First-principles data

r2SCAN+rVV10 run on amorphous SiO₂ bearing 4.1 silicon-bound CH₃ groups per square nanometer, surface C atom (bonded to 4 H; 2.3 Å below the adsorbate-free surface's top heavy atom) beside reacted atomic H (turned into CH4 (with CH3 from the slab, with no bond to the surface)), at a coverage of 0.69/nm² (remark: one small patch, and a learned potential made the glass; other products may be lower) finished: length of the C–H bond = 1.09 angstrom
r2SCAN+rVV10 run on amorphous Al2O3 with 7.2 OH per nm², C atom (bonded to H and 2 C; C-C 1.38 to 1.43 Å; one of 4 alike) of intact adsorbed MgCp2, coverage 0.90 per nm² (remark: one small patch, and a learned potential made the glass; the surface is metastable, as it has a lower form; partly dissociated, with a bond stretched by over 18%; a bond of the surface opens) finished: length of the C–H bond = 1.08 angstrom, vertical offset Δz from the highest non-H atom of the pre-adsorption surface = 1.8 angstrom
r2SCAN+rVV10 run on a-HfO₂ functionalized with OH at 6.7 groups/nm², C atom (in C5HF6O2; bonded to H and 2 C) of reacted hexafluoroacetylacetone (enol) (split into C5HF6O2 (on Hf) and H (on O)), at a coverage of 0.84/nm² (remark: one small patch, and a learned potential made the glass; other products may be lower) finished: length of the C–H bond = 1.08 angstrom, smallest bond length d(C–C) = 1.38 angstrom, largest bond length d(C–C) = 1.41 angstrom, vertical offset Δz from the highest non-H atom of the pre-adsorption surface = 0.1 angstrom
r2SCAN+rVV10 run on H_fcc/Ru(0001) at θ_H = 1, C atom (bonded to H and 2 N; C-N 1.32 to 1.34 Å) of intact adsorbed 1,2,4-triazole, at a coverage of 0.99/nm² finished: length of the C–H bond = 1.08 angstrom, vertical offset Δz from the highest non-H atom of the pre-adsorption surface = 4.5 angstrom